Simulation summary

With LDA on r2SCAN+rVV10 geometries, we obtain for a free-standing (100) film of 8 cation layers cut from tetragonal (P42/nmc) Hf0.5Zr0.5O2 (indexed on a 3.6 × 3.6 × 5.2 Å cell, Hf and Zr in alternate planes, with 2 H2O taken up on each face per 37 Å² cell) (remark: the same calculation in r2SCAN+rVV10 missed its lab check; rough, as the bare film leaves this phase) a binding energy per adsorbed H2O relative to the pristine film (negative for favorable binding) of -1.688 eV.

Calculations on a free-standing (011) slab of polar orthorhombic (Pca21) ZrO2 with 8 cation layers (polar axis [001], NH occupying surface O sites at a coverage of 3 per 38 Å² on each face) with PBEsol on r2SCAN+rVV10 geometries (remark: not checked against measurements; includes the effect of the field from its faces' net charge; it may have no barrier to the lower form; rough, as the bare film leaves this phase; only metastable) yield an energy of reaction of the bare film with NH3 to release H2O, per O replaced by NH (exothermic if negative) of 1.217 eV.

With r2SCAN+rVV10, we obtain for a free-standing (101) film of 6 cation layers cut from polar orthorhombic (Pmn21) HfO2 (indexed on a 3.4 × 5.1 × 3.8 Å cell, 1×2 cell, with 1 × (O²⁻ added on the positive face and O²⁻ taken off on the negative face) per 52 Å² cell) (remark: not checked against measurements; includes the effect of the field from its faces' net charge; it may have no barrier to the lower form; rough, as the bare film leaves this phase; only metastable) an energy change relative to the bare film per pair of surface charges added (negative = favorable) of 3.734 eV.